Calculated properties

Cd5HgSe2Te4 [C2] / PBE0 (remark: doubtful: it includes the strain energy of another functional's geometry) / mixing enthalpy with respect to I-4m2 Hg<sub>3</sub>SeTe<sub>2</sub> and I-4m2 Cd<sub>3</sub>SeTe<sub>2</sub> 4.688 meV/atom